Computed values

Within PBEsol, the cristobalite-type BAsO4 (100) surface (film 4.5 angstroms in thickness) is found to have an electron affinity of 3.72 eV.
The (100) surface of Sr2ZrSnO6 (P4/mbm) (11.6 Å film) was studied in PBE, where its electron affinity equals 3.71 eV.
the GeSi2N4 (010) surface (P2_1/m) (film 4.4 angstroms in thickness) was studied in PBEsol, where its electron affinity equals 5.31 eV.
Within revPBE, the Al5InAs6 (010) surface (Cm) (film 18.3 angstroms in thickness) is found to have an electron affinity of 4.06 eV.
the InAl2As3 (100) surface (I-4m2) (film 8.2 angstroms in thickness) was studied in PBE+D3(BJ), where its electron affinity equals 4.11 eV.
A free-standing 2D crystal of In6TeSe3S2 was studied in PBEsol (remark: doubtful), where its electron affinity equals 4.48 eV.
the ZrS2 (001) surface (P2_1/c) (film 6.2 angstroms in thickness) was studied in PBEsol, where its electron affinity equals 5.20 eV.
The (110) surface of 3C-SiC (F-43m) (9.3 Å film, hydrogen-capped) was studied in r²SCAN, where its electron affinity equals 2.86 eV.
A free-standing 2D crystal of 2H-WSSe (1L) was studied in revTPSS (remark: doubtful), where its electron affinity equals 3.31 eV.
Experimentally, In2O3 (Ia-3) has an electron affinity of 4.3 eV. the corundum-type In2O3 (0001) surface (film 9.8 angstroms in thickness) was studied in PBE, where its electron affinity equals 5.03 eV.
Within PBE+D4, a (11-20) film of LiInS2 (about 8 Å thick (on the ordered crystal's own axes)) is found to have an electron affinity of 4.08 eV.
Within PBEsol, a (110)-cut slab of YScN2 (~10 Å slab cut parallel to {100} of the cubic parent structure, with Al occupying the outermost Y sites) is found to have an electron affinity of 4.30 eV.
Within PBE, the ordered CsCl0.5Br0.5 (10-10) surface (R-3m) (film 4.4 angstroms in thickness) is found to have an electron affinity of 1.82 eV.
Within LDA, the (001) surface of LiAlO2 (P41212) (11.0 Å film) is found to have an electron affinity of 2.82 eV.
Experiment gives TiO2 (rutile, P42/mnm) an electron affinity of 4 eV (single crystal, vacuum-reduced n-type, derived using Au work function 4.9 eV, Au Schottky barrier height). Within PW91, the (001) surface of rutile TiO2 (P42/mnm) (5.9 Å film) is found to have an electron affinity of 4.27 eV.
Within PBEsol, the InGaSTe (100) surface (Pmn2_1) (film 6.1 angstroms in thickness) is found to have an electron affinity of 4.81 eV.
Within r2SCAN+rVV10, a sheet of PtS2 (P-3m1) (3 layers) is found to have an electron affinity of 4.95 eV.
A sheet of BiSbTe3 (R3m) (2 layers) was studied in PBE+D3(BJ) (remark: doubtful), where its electron affinity equals 4.40 eV.
Within HSE06@PBE, a free-standing 2D crystal of WMoTe2Se2 is found to have an electron affinity of 3.21 eV.
The (001) surface of ZnP2O6 (C2/c) (4.7 Å film) was studied in PBE, where its electron affinity equals 5.52 eV.
the LuInO3 (10-11) surface (R-3) (film 9.2 angstroms in thickness) was studied in PBEsol, where its electron affinity equals 3.46 eV.
Within PBEsol, the (010) surface of CdHgZn2S4 (Cm) (3.9 Å film) is found to have an electron affinity of 3.77 eV.
Within r²SCAN, the C (111) surface (Fd-3m) (8.2-Å-thick slab passivated with hydrogen) is found to have an electron affinity of 0.48 eV.
the BAlN2 (11-20) surface (P3m1) (film 7.1 angstroms in thickness) was studied in PBE+D3(BJ), where its electron affinity equals 2.51 eV.